DFT results

Q: What does rev-vdW-DF2 give for SiH(CH$_3$)$_3$ on the (110) surface of molybdenum (remark: this method missed its lab check on binding energies; some starts fell apart, so it may be short-lived)?
A: The adsorption Gibbs free energy ΔG$_{ads}$(T, p) at T = 200 °C and p = 10 Pa, harmonic approximation is 0.70 eV, the adsorption Gibbs free energy ΔG$_{ads}$(T, p) at T = 300 °C and p = 10 Pa, harmonic approximation is 0.93 eV and the adsorption Gibbs free energy ΔG$_{ads}$(T, p) at T = 400 °C and p = 10 Pa, harmonic approximation is 1.16 eV.

Task: estimate the optB88-vdW//rev-vdW-DF2 result for Al(CH$_3$)Cl$_2$ on the (111) surface of copper (remark: the same calculation in rev-vdW-DF2 missed its lab check on binding energies).
Answer: adsorption Gibbs free energy ΔG$_{ads}$(T, p) at T = 200 °C and p = 10 Pa, harmonic approximation 0.03 eV, adsorption Gibbs free energy ΔG$_{ads}$(T, p) at T = 300 °C and p = 10 Pa, harmonic approximation 0.28 eV and adsorption Gibbs free energy ΔG$_{ads}$(T, p) at T = 400 °C and p = 10 Pa, harmonic approximation 0.53 eV